- Cd3SeS2 in #43, temperature: 300, mass of: Cd, mass: 200.6: Boltzmann equation in r2SCAN+rVV10, with Cd's mass set to 200.6 four-phonon contribution to the total scattering rate of heat-carrying phonons at 300 K with one element's mass modified (BTE, r2SCAN) 34.1 %, κ-weighted median phonon MFP at 300 K with mass substitution on one element (Boltzmann transport, r2SCAN meta-GGA) 99.2 nm, BTE-calculated LTC along the a axis at 300 K using r2SCAN with one element assigned a different mass 3.81 W/(m·K), phonon thermal conductivity along the b axis at T = 300 K from r²SCAN Boltzmann transport calculations with the mass of one atomic species modified 3.62 W/(m·K), κ_L along c at 300 K (r2SCAN BTE, mass of one atomic species changed) 3.91 W/(m·K)
- HgMg2Se3 in #9, temperature: 300, mass of: Hg, mass: 112.4: Boltzmann equation in r2SCAN+rVV10, with Hg's mass set to 112.4 four-phonon contribution to the total scattering rate of heat-carrying phonons at 300 K with one element's mass modified (BTE, r2SCAN) 28.0 %, κ-weighted median phonon MFP at 300 K with mass substitution on one element (Boltzmann transport, r2SCAN meta-GGA) 44.2 nm, BTE-calculated LTC along the a axis at 300 K using r2SCAN with one element assigned a different mass 1.66 W/(m·K), phonon thermal conductivity along the b axis at T = 300 K from r²SCAN Boltzmann transport calculations with the mass of one atomic species modified 1.47 W/(m·K), κ_L along c at 300 K (r2SCAN BTE, mass of one atomic species changed) 1.80 W/(m·K)
- Cd2HgS3 in #9, temperature: 300, mass of: Hg, mass: 112.4: Boltzmann equation in r2SCAN+rVV10, with Hg's mass set to 112.4 four-phonon contribution to the total scattering rate of heat-carrying phonons at 300 K with one element's mass modified (BTE, r2SCAN) 43.0 %, κ-weighted median phonon MFP at 300 K with mass substitution on one element (Boltzmann transport, r2SCAN meta-GGA) 12.5 nm, BTE-calculated LTC along the a axis at 300 K using r2SCAN with one element assigned a different mass 1.59 W/(m·K), phonon thermal conductivity along the b axis at T = 300 K from r²SCAN Boltzmann transport calculations with the mass of one atomic species modified 1.36 W/(m·K), κ_L along c at 300 K (r2SCAN BTE, mass of one atomic species changed) 1.56 W/(m·K)
- Zn3Se2S in #9, temperature: 300, grain: 20, mass of: S, mass: 79.0: Boltzmann equation in r2SCAN, with S's mass set to 79 four-phonon contribution to the total scattering rate of heat-carrying phonons at 300 K with one element's mass modified (BTE, r2SCAN) 16.0 %, κ-weighted median phonon MFP at 300 K with mass substitution on one element (Boltzmann transport, r2SCAN meta-GGA) 147.1 nm, BTE-calculated LTC along the a axis at 300 K using r2SCAN with one element assigned a different mass 17.60 W/(m·K), phonon thermal conductivity along the b axis at T = 300 K from r²SCAN Boltzmann transport calculations with the mass of one atomic species modified 16.33 W/(m·K), κ_L along c at 300 K (r2SCAN BTE, mass of one atomic species changed) 17.12 W/(m·K), κ_l,avg (T = 300 K, grain size 20 nm, BTE/r2SCAN, mass of one species altered) 4.08 W/(m·K)
- MgZn2Te3 in Cc, temperature: 300, grain: 20, mass of: Mg, mass: 200.6: Boltzmann equation in r2SCAN+rVV10, with Mg's mass set to 200.6 four-phonon contribution to the total scattering rate of heat-carrying phonons at 300 K with one element's mass modified (BTE, r2SCAN) 14.2 %, κ-weighted median phonon MFP at 300 K with mass substitution on one element (Boltzmann transport, r2SCAN meta-GGA) 195.0 nm, BTE-calculated LTC along the a axis at 300 K using r2SCAN with one element assigned a different mass 5.42 W/(m·K), phonon thermal conductivity along the b axis at T = 300 K from r²SCAN Boltzmann transport calculations with the mass of one atomic species modified 4.64 W/(m·K), κ_L along c at 300 K (r2SCAN BTE, mass of one atomic species changed) 5.19 W/(m·K), κ_l,avg (T = 300 K, grain size 20 nm, BTE/r2SCAN, mass of one species altered) 1.19 W/(m·K)
- ordered Hg0.5Cd0.5O in #12, temperature: 300, mass of: O, mass: 79.0: Boltzmann equation in r2SCAN+rVV10, with O's mass set to 79 four-phonon contribution to the total scattering rate of heat-carrying phonons at 300 K with one element's mass modified (BTE, r2SCAN) 9.1 %, κ-weighted median phonon MFP at 300 K with mass substitution on one element (Boltzmann transport, r2SCAN meta-GGA) 18.4 nm, BTE-calculated LTC along the a axis at 300 K using r2SCAN with one element assigned a different mass 4.69 W/(m·K), phonon thermal conductivity along the b axis at T = 300 K from r²SCAN Boltzmann transport calculations with the mass of one atomic species modified 5.98 W/(m·K), κ_L along c at 300 K (r2SCAN BTE, mass of one atomic species changed) 7.29 W/(m·K)
- Zn3SeS2 in Cc, temperature: 300, mass of: Se, mass: 32.1: Boltzmann equation in r2SCAN, with Se's mass set to 32.1 four-phonon contribution to the total scattering rate of heat-carrying phonons at 300 K with one element's mass modified (BTE, r2SCAN) 21.1 %, κ-weighted median phonon MFP at 300 K with mass substitution on one element (Boltzmann transport, r2SCAN meta-GGA) 296.4 nm, BTE-calculated LTC along the a axis at 300 K using r2SCAN with one element assigned a different mass 29.82 W/(m·K), phonon thermal conductivity along the b axis at T = 300 K from r²SCAN Boltzmann transport calculations with the mass of one atomic species modified 27.24 W/(m·K), κ_L along c at 300 K (r2SCAN BTE, mass of one atomic species changed) 29.07 W/(m·K)
- Mg4CdSe5 in P3m1, temperature: 300, mass of: Cd, mass: 24.3: Boltzmann equation in r2SCAN, with Cd's mass set to 24.3 four-phonon contribution to the total scattering rate of heat-carrying phonons at 300 K with one element's mass modified (BTE, r2SCAN) 18.3 %, κ-weighted median phonon MFP at 300 K with mass substitution on one element (Boltzmann transport, r2SCAN meta-GGA) 82.8 nm, BTE-calculated LTC along the a axis at 300 K using r2SCAN with one element assigned a different mass 15.13 W/(m·K), phonon thermal conductivity along the b axis at T = 300 K from r²SCAN Boltzmann transport calculations with the mass of one atomic species modified 15.13 W/(m·K), κ_L along c at 300 K (r2SCAN BTE, mass of one atomic species changed) 11.45 W/(m·K)
- Mg6Se5S in #12, temperature: 300, mass of: S, mass: 79.0: Boltzmann equation in r2SCAN, with S's mass set to 79 four-phonon contribution to the total scattering rate of heat-carrying phonons at 300 K with one element's mass modified (BTE, r2SCAN) 12.9 %, κ-weighted median phonon MFP at 300 K with mass substitution on one element (Boltzmann transport, r2SCAN meta-GGA) 37.4 nm, BTE-calculated LTC along the a axis at 300 K using r2SCAN with one element assigned a different mass 6.79 W/(m·K), phonon thermal conductivity along the b axis at T = 300 K from r²SCAN Boltzmann transport calculations with the mass of one atomic species modified 6.28 W/(m·K), κ_L along c at 300 K (r2SCAN BTE, mass of one atomic species changed) 6.68 W/(m·K)
- ZnCdMg14O16 in #123, temperature: 300, grain: 20, mass of: Cd, mass: 200.6: Boltzmann equation in r2SCAN, with Cd's mass set to 200.6 four-phonon contribution to the total scattering rate of heat-carrying phonons at 300 K with one element's mass modified (BTE, r2SCAN) 5.0 %, κ-weighted median phonon MFP at 300 K with mass substitution on one element (Boltzmann transport, r2SCAN meta-GGA) 140.0 nm, BTE-calculated LTC along the a axis at 300 K using r2SCAN with one element assigned a different mass 12.49 W/(m·K), phonon thermal conductivity along the b axis at T = 300 K from r²SCAN Boltzmann transport calculations with the mass of one atomic species modified 12.49 W/(m·K), κ_L along c at 300 K (r2SCAN BTE, mass of one atomic species changed) 13.68 W/(m·K), κ_l,avg (T = 300 K, grain size 20 nm, BTE/r2SCAN, mass of one species altered) 4.75 W/(m·K)